According to LC-ωPBE-D3(BJ)/SMD//B3LYP-D4, HO$_2$⁻ oxidation of the Si-Si bond in SiH$_3$-SiH$_3$, a cluster model of silicon, in water (oxidation via a stepwise pathway, no additional explicit solvent water, etchant at 1 M) (remark: this method missed its lab check; with so few waters the separated reactants lie too high, so the etchant seems too reactive) has a G$_{rel}$ of the product complex (25 °C, reference: infinitely separated reactants) of -510.1 kJ/mol.

At the ωB97M-V/SMD//B3LYP-D4 level, the aqueous cleavage of the B-N bond of B(NH2)2-NHB(NH2)2 (a cluster model of boron nitride) by water (3 further explicit waters, in pure water, associative path) (remark: this method missed its lab check) shows a G$_{rel}$ of the product complex (25 °C, reference: infinitely separated reactants) of -12.0 kJ/mol.

According to r²SCAN-D4/SMD//B3LYP-D4, the H$_3$O⁺-assisted cleavage of the Si–N bond of SiF$_3$-N(SiH$_3$)$_2$ (a Si3N4 model cluster) by H$_3$PO$_4$ in water (3 additional explicit water molecules, 1 M preassociated etchant, associative pathway) (remark: this method missed its lab check) has a G$_{rel}$ of the product complex (25 °C, reference: infinitely separated reactants) of 2.6 kJ/mol.

At the PBE0-D3(BJ)/SMD//B3LYP-D4 level, the attack of HF$_2$⁻, accompanied by NH$_4$⁺, that cleaves the Si–N bond of Si(CH$_3$)(NH$_2$)$_2$-NHSiH$_3$ (a molecular model of SiCN) in water (3 additional explicit water molecules, 1 M preassociated etchant, associative pathway) (remark: this method missed its lab check) shows a G$_{rel}$ of the product complex (25 °C, reference: infinitely separated reactants) of -42.4 kJ/mol.

At the ωB97M-V/SMD//B3LYP-D4 level, Si–N bond cleavage in Si(NH$_2$)$_2$(OH)-NH$_2$ (a silicon nitride cluster model) by OH⁻ with N(CH$_3$)$_4$⁺ in aqueous solution (3 additional explicit water molecules, 1 M preassociated etchant, associative pathway) (remark: this method missed its lab check) shows a G$_{rel}$ of the product complex (25 °C, reference: infinitely separated reactants) of -49.0 kJ/mol.

At the PBE0-D3(BJ)/SMD//B3LYP-D4 level, the wet-chemical oxidation of the Si-Ge bond of the SiGe model cluster SiH$_2$(OH)-GeH$_3$ by AcOOH with HF in water (extra explicit H2O: 3, etchant: 1 M and preassociated, oxidation: multistep) (remark: this method missed its lab check) shows a G$_{rel}$ of the product complex (25 °C, reference: infinitely separated reactants) of -432.8 kJ/mol.

At the r²SCAN-D4/SMD//B3LYP-D4 level, the aqueous cleavage of the Si-As bond of SiH2(OH)-AsH2 (a cluster model of arsenic-doped silicon) by water (helped by NH3) (with 3 extra explicit water molecules and 1 M etchant, via an associative route) (remark: this method missed its lab check) shows a G$_{rel}$ of the product complex (25 °C, reference: infinitely separated reactants) of -49.9 kJ/mol.

At the ωB97M-V/C-PCM//B3LYP-D4 level, aqueous Hf–N bond cleavage by H$_2$O$_2$ (O–O bond intact) in the HfF$_3$-NHHf(OH)$_3$ cluster model of an oxidized hafnium nitride surface (3 extra explicit H2O, [etchant] = 1 M, incoming ligand coordinates to the metal first) (remark: this method missed its lab check; includes the metal's uptake of water; the metal may hold too few waters; forms with a further bridge, which can be much lower, were left out) shows a G$_{rel}$ of the product complex (25 °C, reference: infinitely separated reactants) of -306.6 kJ/mol.

According to ωB97M-V/SMD//B3LYP-D4, aqueous Si–N hydrolysis of the Si(OH)$_3$-NHSi(NH$_2$)$_3$ cluster model of SiN_x with water as the attacking species (3 additional explicit water molecules, pure water, associative mechanism) (remark: this method missed its lab check) has a G$_{rel}$ of the product complex (25 °C, reference: infinitely separated reactants) of -20.1 kJ/mol.

At the r²SCAN-D4/SMD//B3LYP-D4 level, Si–Ge bond oxidation in Si(OH)$_3$-Ge(SiH$_3$)$_3$ (SiGe model cluster) by aqueous HO$_2$⁻ (explicit solvation by 3 extra waters, 1 molar etchant, oxidation in more than one elementary step) (remark: this method missed its lab check) shows a G$_{rel}$ of the product complex (25 °C, reference: infinitely separated reactants) of -448.0 kJ/mol.

According to r²SCAN-D4/SMD//B3LYP-D4, aqueous Si–N bond cleavage in Si(OH)$_2$F-NHSiH$_3$ (Si3N4 cluster model) by H2O with the assistance of NH$_3$ (with 3 extra explicit water molecules and 1 M etchant, via an associative route) (remark: this method missed its lab check) has a G$_{rel}$ of the product complex (25 °C, reference: infinitely separated reactants) of -34.0 kJ/mol.

According to PBE0-D3(BJ)/SMD//B3LYP-D4, the Si–O bond-breaking reaction of water with Si(OSiH$_3$)$_3$-OH (a cluster mimicking SiO$_2$) promoted by F⁻(aq) (with 3 extra explicit water molecules and 1 M etchant, via an associative route) (remark: this method missed its lab check) has a G$_{rel}$ of the product complex (25 °C, reference: infinitely separated reactants) of 16.9 kJ/mol.